HSE06 predicts that Sn substituting for Ga (next to 2 Al and 3 Ga) in LaGa6Al (space group P4/mmm) (1 in 24) has a density of states within about 0.4 eV of the Fermi level of 0.285 states/eV per atom. PBEsol predicts that a substitutional zinc impurity at the manganese site (Zn_Mn) (4-fold site) in tetragonal NiMn5S8 (space group I-4m2) (on 1 of 10 sublattice sites) has a density of states within about 0.4 eV of the Fermi level of 0.518 states/eV per atom, a net spin moment of the cell of 15 μB and a largest spin moment on one atom of 3.166 μB.